First-principles data

1. bare Si₀.₅Ge₀.₅(100)-p(2×2) with asymmetric dimers, recoil ejection of Si from the surface, kick along the outward normal to the Si atom, which has 2 Si-Ge and 1 Si-Si bonds to the surface and lies 0.90 Å below the highest atom, 1.22 nm² cell at 0 K: r2SCAN+rVV10 on r2SCAN geometries (remark: not checked against measurements) energy to remove a neutral Si atom to infinity without relaxation 6.22 eV